DFT results

LAK on r²SCAN geometries predicts that a Zn atom (bonded to 4 O; 3.68 Å from the defect) at interstitial H (charge -1; as H on metal; nearest metals Zn at 1.6 Å, Zn at 1.8 Å, Zn at 1.9 Å, Zn at 3.3 Å and Zn at 3.4 Å) in amorphous Ga-Zn oxide (Ga:Zn = 1:5) (remark: such values missed their lab check; a learned potential made the glass; usually not the lowest form at this charge) has a QCC C_Q for Zn-67 of -17.5 MHz. LAK on r²SCAN geometries predicts that a Zn atom (bonded to 4 O at 1.92 to 2.25 Å) in underdense amorphous InGaZnO4 of density 5.53 g/cm³ (no defects, quench #6) (remark: such values missed their lab check; a learned potential made the glass) has a QCC C_Q for Zn-67 of 29.5 MHz.